Simulation summary

bare (100)-oriented silicon surface with asymmetric dimers in a primitive (2×2) pattern, surface Si atom (bonded to 2 Si, and to O of the adsorbate; 0.5 Å below the adsorbate-free surface's top heavy atom) beside reacted N2O (split into N2 (with no bond to the surface) and O (on Si)), coverage 0.85 per nm² by r²SCAN on r²SCAN+rVV10 geometries (remark: other products may be lower) → ground-state q_Bader(Si) 0.50 e